diamond cubic silicon, Au_Si–N_Si, charge +1, spin 1/2, about C1 symmetry, nucleus: Si with 4 Si at 2.32 to 2.36 Å, 6.09 Å from the atom with the most spin by hybrid DFT (HSE06) => net spin on the atom (in its Voronoi cell) 0.041 electrons, net s spin on the atom (in its PAW sphere) 0.001 electrons, net p spin on the atom (in its PAW sphere) 0.013 electrons, net d spin on the atom (in its PAW sphere) 0.003 electrons